Ga₄Al₂PSb₅ in P3m1 by GGA-PBEsol => frequency of the lowest Γ-point optical mode (negative values denote imaginary frequencies) 30.27 cm^-1